crystal & space group & case & functional & result \\
\hline
silicon & - & carbon at an interstitial site (C_i), charge -1, spin 1/2, about Cs symmetry, nucleus: Si with 1 C at 1.80 Å and 3 Si at 2.33 to 2.44 Å, 3.02 Å from the atom with the most spin & PBEsol on HSE06 geometries & site spin magnetisation (Voronoi-cell integration) 0.015 electrons \\
monoclinic HfO2 & P21/c & Ru on Hf's site, charge -1, spin 1/2, about C1 symmetry, nucleus: Hf with 7 O at 2.04 to 2.25 Å, 3.32 Å from the atom with the most spin & DD-PBE0 on HSE06 geometries & site spin magnetisation (Voronoi-cell integration) 0.001 electrons \\
alpha-quartz silica & - & carbon-tin pair (C_Si–Sn_Si), charge +1, spin 1/2, about C1 symmetry, nucleus: Si with 4 O at 1.61 to 1.62 Å, 4.16 Å from the atom with the most spin & HSE06 & site spin magnetisation (Voronoi-cell integration) 0.001 electrons \\
4H-SiC & P63mc & interstitial C next to interstitial C, 4H polytype, charge +1, spin 1/2, about Cs symmetry, nucleus: Si with 5 C at 1.78 to 2.06 Å and 2 Si at 2.64 Å, 1.78 Å from the atom with the most spin & r²SCAN on HSE06 geometries & site spin magnetisation (Voronoi-cell integration) 0.060 electrons \\
beta-silicon nitride & P63/m, no. 176 & substitutional aluminum on the silicon site (Al_Si), charge 0, spin 1/2, about Cs symmetry, nucleus: Si with 4 N at 1.73 to 1.74 Å, 3.36 Å from the atom with the most spin, mean of 4 alike & HSE06 & site spin magnetisation (Voronoi-cell integration) 0.000 electrons; net s-electron spin within the atom's projector augmented-wave sphere -0.001 electrons; net p-electron spin within the atom's projector augmented-wave sphere -0.001 electrons; d contribution to the site's PAW-sphere spin magnetisation 0.001 electrons \\